Calculated properties

[r2SCAN] Cu3TeS3Br [R3m]: net magnetic moment = 0.0 μB per atom
[r2SCAN+rVV10] CsRbBr₂ [P4/mmm, No. 123]: net magnetic moment = 0.0 μB per atom